1. BaTa7O9 [P4/mmm, #123]: PBEsol mean density of states in a window of roughly ±0.4 eV centred on EF 0.219 states/eV per atom
2. CdRuNi2C [P4/mmm, #123], +3% uniaxial strain along [100]: r²SCAN mean density of states in a window of roughly ±0.2 eV centred on EF 0.399 states/eV per atom, total energy per atom referenced to zero strain 7.588 meV per atom, applied uniaxial stress (σ > 0 for tension) 6.541 GPa
3. zirconium germanate (ZrGeO4) [I-4m2, #119]: PBEsol (remark: doubtful) hole effective mass (harmonic mean over directions) 5.332 mₑ
4. Cu3Ga2Sb [P4/mmm, #123]: r²SCAN mean density of states in a window of roughly ±0.2 eV centred on EF 0.378 states/eV per atom
5. W2SSe2Te [P3m1, #156], +1.6% biaxial strain in the (0001) plane, other dimensions held: HSE06+D3 calculated band-gap energy 0.80 eV
6. Sn3Ge12Pb [P3m1]: MACE-MPA-0 (machine-learned potential) elastic stiffness constant C44 23.35 GPa, Poisson's ratio (Voigt–Reuss–Hill average) 0.301, vL (polycrystal) 4.062 km/s, transverse acoustic velocity vT in polycrystalline form 2.165 km/s, Debye temperature ΘD from the average sound velocity 241.3 K
7. KCd2InS4 [I-42m, #121]: HSE06 average volume per atom 27.8 Å³ per atom
8. GaAl4N5 [I4/m, #87]: PET-MAD-S 1.6 (machine-learned potential) min. optical phonon freq. at Γ (imag. as negative) 231.5 cm-1
9. HfZrInAl [P4mm]: PBEsol min. optical phonon freq. at Γ (imag. as negative) 91.19 cm-1
10. Zr3Pd4As4 [I-42m, #121]: r²SCAN heat of formation -0.83 eV atom⁻¹
11. Zr2MnSi2 [C2/m, #12]: r²SCAN+rVV10 average volume per atom 16.1 Å³ per atom
12. Sc5Ag4Cd [P4/mmm, #123]: MACE-MPA-0 (machine-learned potential) K0 70 GPa